{"formula": "K3Au2Br5", "sg": "I4/mmm", "xc": "HSE06", "remark": "doubtful: it includes the strain energy of another functional's geometry", "formation energy [eV/atom]": -1.04}